[ωB97M-V/SMD//B3LYP-D4] scission of the Si–P linkage in SiF3–PH2 (cluster representing Si:P) by the HF2⁻ anion in water, 3 further explicit waters, etchant at 1 mol/L, associative path (remark: this method missed its lab check; rough, as its top isn't a saddle): contribution of the gas-phase electronic energy to Δ‡G at T = 25 °C = -16.9 kJ/mol, ΔΔG‡_solv (continuum model, 25 °C) = 0.2 kJ/mol, zero-point component ΔE_ZPE of the Gibbs activation energy at 25 °C = 3.7 kJ/mol, thermal enthalpy term ΔH‡_therm of the Gibbs energy of activation at 25 °C = 4.7 kJ/mol, -TΔS term in the Gibbs free energy barrier at 25 °C = 41.7 kJ/mol
[ωB97M-V/SMD//B3LYP-D4] cleavage of the Si–N bond of SiF2-NH in cyclic SiF2NH(SiH2NH)3, a cluster model for silicon nitride, by aqueous HF2⁻, 3 further explicit waters, etchant at 1 mol/L, associative path (remark: this method missed its lab check; ωB97M-V's Si-N barriers are far below those from measured etch rates): contribution of the gas-phase electronic energy to Δ‡G at T = 25 °C = -93.2 kJ/mol, ΔΔG‡_solv (continuum model, 25 °C) = 58.5 kJ/mol, zero-point component ΔE_ZPE of the Gibbs activation energy at 25 °C = 10.2 kJ/mol, thermal enthalpy term ΔH‡_therm of the Gibbs energy of activation at 25 °C = 2.1 kJ/mol, -TΔS term in the Gibbs free energy barrier at 25 °C = 50.8 kJ/mol
[ωB97M-V/SMD//B3LYP-D4] Si–Si bond-breaking reaction of OH⁻ with SiH3-SiH3, a cluster model for silicon, in water, 1 further explicit water, etchant at 1 mol/L, associative path (remark: this method missed its lab check; with so few waters the barrier may be far off): contribution of the gas-phase electronic energy to Δ‡G at T = 25 °C = -95.4 kJ/mol, ΔΔG‡_solv (continuum model, 25 °C) = 83.9 kJ/mol, zero-point component ΔE_ZPE of the Gibbs activation energy at 25 °C = 7.9 kJ/mol, thermal enthalpy term ΔH‡_therm of the Gibbs energy of activation at 25 °C = -0.5 kJ/mol, -TΔS term in the Gibbs free energy barrier at 25 °C = 39.3 kJ/mol
[ωB97M-V/SMD//B3LYP-D4] aqueous cleavage of the Sn-O bond of Sn(OH)3-OZn(OH)(H2O)2 (a cluster model of an oxide of In, Ga, Zn or Sn, such as IGZO or ITO) by HF with H3O⁺, 3 further explicit waters, etchant at 1 mol/L, its parts already together, a path on which the metal first binds the new group (remark: this method missed its lab check; the metal has fewer neighbors than in many solids, so may react far more easily than its film; the metal may hold too few waters; ωB97M-V's barriers on metals are below measured ones; forms with a further bridge, which can be much lower, were left out): contribution of the gas-phase electronic energy to Δ‡G at T = 25 °C = 159.1 kJ/mol, ΔΔG‡_solv (continuum model, 25 °C) = -105.3 kJ/mol, zero-point component ΔE_ZPE of the Gibbs activation energy at 25 °C = -14.5 kJ/mol, thermal enthalpy term ΔH‡_therm of the Gibbs energy of activation at 25 °C = -1.9 kJ/mol, -TΔS term in the Gibbs free energy barrier at 25 °C = 2.3 kJ/mol
[ωB97M-V/SMD//B3LYP-D4] acidic Si–O hydrolysis (cluster: Si(OSiH3)(OH)2-OSiH3, model for: SiO2, etchant: aq. H3O⁺), no further explicit waters, etchant at 1 mol/L, associative path (remark: this method missed its lab check; with so few waters the barrier may be far off): contribution of the gas-phase electronic energy to Δ‡G at T = 25 °C = -153.4 kJ/mol, ΔΔG‡_solv (continuum model, 25 °C) = 188.8 kJ/mol, zero-point component ΔE_ZPE of the Gibbs activation energy at 25 °C = 1.5 kJ/mol, thermal enthalpy term ΔH‡_therm of the Gibbs energy of activation at 25 °C = -0.1 kJ/mol, -TΔS term in the Gibbs free energy barrier at 25 °C = 37.7 kJ/mol
[ωB97M-V/SMD//B3LYP-D4] aqueous cleavage of the Si-N bond of Si(OSi(OH)3)(OH)2-NHSiH3 (a cluster model of nitride with silica on it) by two HF, 3 further explicit waters, etchant at 1 mol/L, its parts already together, associative path (remark: this method missed its lab check; ωB97M-V's Si-N barriers are far below those from measured etch rates): contribution of the gas-phase electronic energy to Δ‡G at T = 25 °C = -40.7 kJ/mol, ΔΔG‡_solv (continuum model, 25 °C) = -7.4 kJ/mol, zero-point component ΔE_ZPE of the Gibbs activation energy at 25 °C = 16.6 kJ/mol, thermal enthalpy term ΔH‡_therm of the Gibbs energy of activation at 25 °C = -3.3 kJ/mol, -TΔS term in the Gibbs free energy barrier at 25 °C = 64.6 kJ/mol
[ωB97M-V/SMD//B3LYP-D4] acidic In–As hydrolysis (cluster: In(OH)2(H2O)-AsH2, model for: InAs, etchant: aq. H3O⁺), 4 further explicit waters, etchant at 1 mol/L, hydrolysis (remark: this method missed its lab check; the metal has fewer neighbors than in many solids, so may react far more easily than its film; the metal may hold too few waters; ωB97M-V's barriers on metals are below measured ones): contribution of the gas-phase electronic energy to Δ‡G at T = 25 °C = 195.6 kJ/mol, ΔΔG‡_solv (continuum model, 25 °C) = -80.1 kJ/mol, zero-point component ΔE_ZPE of the Gibbs activation energy at 25 °C = -19.5 kJ/mol, thermal enthalpy term ΔH‡_therm of the Gibbs energy of activation at 25 °C = -0.4 kJ/mol, -TΔS term in the Gibbs free energy barrier at 25 °C = 0.2 kJ/mol
[ωB97M-V/SMD//B3LYP-D4] the aqueous cleavage of the Ge-Si bond of Ge(SiH3)(OH)2-SiH3 (a cluster model of SiGe) by water, no further explicit waters, etchant at 1 mol/L, direct path with no adduct (remark: this method missed its lab check; ωB97M-V's barriers for Ge and SiGe are far above those from measured etch rates): contribution of the gas-phase electronic energy to Δ‡G at T = 25 °C = 160.0 kJ/mol, ΔΔG‡_solv (continuum model, 25 °C) = -9.1 kJ/mol, zero-point component ΔE_ZPE of the Gibbs activation energy at 25 °C = 4.0 kJ/mol, thermal enthalpy term ΔH‡_therm of the Gibbs energy of activation at 25 °C = -2.8 kJ/mol, -TΔS term in the Gibbs free energy barrier at 25 °C = 28.2 kJ/mol